a-SiO₂ with 4.1 F/nm², etch step (*O)2SiF2 + F(g) → (*O)SiF3 + *O• (F• breaking the Si-O back bond, from the Si side), at a site where one Si atom starts bonded to F at 1.56, F at 1.58, O at 1.60, O at 1.61 Å, 1.45 nm² cell
functional: r2SCAN+rVV10
remark: one patch of a glass that a learned potential made; one site of one small amorphous model; the saddle covers only a later part of the step; the surface is metastable, as it has a lower form
silicon-fluorine distance in the transition-state geometry, for the bond that forms: 1.60 Å
Si-O separation at the saddle point (bond broken in the reaction): 1.86 Å
lower bound on ν‡, the imaginary frequency at the saddle point: 67 cm-1

Si(111) with every top Si atom bearing a single H, etch step (*Si)SiF3 → *SiF + SiF2(g) (SiF2 leaving), 1.15 nm² cell
functional: r2SCAN+rVV10
silicon-fluorine distance in the transition-state geometry, for the bond that forms: 1.86 Å
Si-F separation at the saddle point (bond broken in the reaction): 1.85 Å
Si–Si distance at the saddle point, bond broken by the reaction: 2.60 Å
lower bound on ν‡, the imaginary frequency at the saddle point: 152 cm-1